With r²SCAN with half a core hole, we obtain for an O atom (neighbours Ga at 1.93 Å (which has 4 O), Ga at 1.96 Å (4 O), Ga at 1.97 Å (4 O), Ga at 2.13 Å (5 O); 2.21 Å from the defect) at an O vacancy (charge +2; the missing O was bonded to 2 Ga and 1 Zn; nearest metals Ga at 1.8 Å, Zn at 2.0 Å, Ga at 2.1 Å, Ga at 3.3 Å and Ga at 3.7 Å) in amorphous InGaZnO4 of low density (5.53 g/cm³) (1 eV broadening, energy scale calibrated to ZnO's measured peak) (remark: not checked against measurements; a learned potential made the glass) an absorption cross-section at the only O K-edge peak of 1.42 Mb.